Task: estimate the r²SCAN result for an O atom (bonded to 2 In and 1 Zn; 3.96 Å from the defect) at an O vacancy (charge 0; the missing O was bonded to 3 In and 1 Zn; nearest metals In at 1.5 Å, In at 2.0 Å, Zn at 2.8 Å, In at 2.8 Å and In at 3.3 Å) in amorphous InGaZnO4 of low density (5.24 g/cm³) (remark: such values missed their lab check; a learned potential made the glass).
Answer: oxygen-17 quadrupolar coupling C_Q -4.04 MHz and quadrupolar asymmetry parameter η<sub>Q</sub> 0.88